When MoCu3 (space group P-1, #2) is calculated with r2SCAN, the enthalpy of formation is 0.04 eV/atom. When InRhVO6 (space group Cmcm) is calculated with r2SCAN, the atomic volume is 11.6 Å3/atom. When GaRuNbO6 (space group P-1, #2) is calculated with r2SCAN, the enthalpy of formation is -2.10 eV/atom. When ScCoIn2 (space group Fm-3m) (double counting: fixed, bands: pbesol, kelvin: 600) is calculated with PBEsol+DMFT at 600 K with a fixed double counting, paramagnetic, the gap in the paramagnetic DMFT spectral function is 0.0 eV, the mass renormalisation factor within DMFT is 1.69, the coefficient of the T-linear electronic heat capacity per formula unit in DMFT is 11.1 mJ/(mol K²), the DMFT long-time local moment along one axis in the paramagnetic state, maximum over sites is 0.46 μ_B and the largest instantaneous local magnetic moment along one axis from DMFT is 1.52 μ_B. When the (131) surface of YMgCu4 (space group Cmmm) is calculated with r2SCAN, the work function is 3.75 eV. We ran r2SCAN+rVV10 on Zn2OS (space group R3m, #160) and found that its density ρ is 4.85 g/cc, its E_hull (compound itself excluded from the hull) is 157 meV atom⁻¹ and its cohesive energy per atom is 3.49 eV/atom. When Zn3WO5 (space group P3, #143) is calculated with r2SCAN, the enthalpy of formation is -1.71 eV/atom. We ran HSE06 on MnGeO4 (space group Pmma, #51) and found that its calculated band-gap energy is 1.90 eV. We ran r2SCAN+rVV10 on cadmium(II) telluride (space group P-3m1, #164) and found that its density ρ is 5.91 g/cc, its E_hull (compound itself excluded from the hull) is 91 meV atom⁻¹ and its cohesive energy per atom is 2.33 eV/atom. Measurements on CdTe (F-43m) find a cohesive energy of 2.06 eV per atom (heats of formation). Measurements on CdTe (cubic, F-43m) find a density of 5.85 g/cm³. When RbFe3V2O10 (space group R3, #146) is calculated with r2SCAN+U, the shear elastic modulus is 27 GPa and the elastic modulus is 73 GPa. When K2VO(SeO4)2 (space group Cc) is calculated with r2SCAN, the enthalpy of formation is -1.54 eV/atom. When Mg2HfCrC2N2 (space group P63/mmc, #194) is calculated with r2SCAN, the atomic volume is 10.7 Å3/atom. When Zr2TiBe3Si3 (space group P-62m, #189) is calculated with r2SCAN, the shear elastic modulus is 117 GPa and the elastic modulus is 275 GPa. We ran r2SCAN on LaCuZrN2 (space group P4/mmm, #123) and found that its net spin moment is 0.00 μB per atom. We ran r2SCAN on SrHf2CoP4 (space group C2/m, #12) and found that its enthalpy of formation is -1.09 eV/atom. When VPd5Cu2 (space group P4/mmm, #123) is calculated with r2SCAN, the enthalpy of formation is -0.21 eV/atom. We ran r2SCAN on ScIrH3 (space group Cmcm) and found that its enthalpy of formation is -0.65 eV/atom. We ran r2SCAN on ZrGeO (space group Cmcm, #63) and found that its net spin moment is 0.00 μB per atom. When Mn7OF12 (space group P-4) is calculated with r2SCAN+U+rVV10, the atomic volume is 28.9 Å3/atom. We ran r2SCAN on Hf2FeAl3 (space group Pmna, #53) and found that its maximum local moment m_max is 2.34 μ_B, its saturation magnetization is 0.00 T, its abs(P(EF)) is 0.00 % and its energy by which FM order is favored over the best competing order is -109 meV per magnetic atom. We ran r2SCAN on cuprite-type aurous oxide and found that its density ρ is 12.88 g/cc and its cohesive energy per atom is 3.17 eV/atom. We ran r2SCAN on Sr2Ca3O5 (space group R-3m, #166) and found that its density ρ is 4.17 g/cc, its E_hull (compound itself excluded from the hull) is 49 meV atom⁻¹ and its cohesive energy per atom is 5.48 eV/atom. We ran r2SCAN on K2CoO3 (space group Cmce, #64) and found that its bulk elastic modulus is 41 GPa. When VNi3P3 (space group P21/m, #11) is calculated with r2SCAN+rVV10, the enthalpy of formation is -0.53 eV/atom.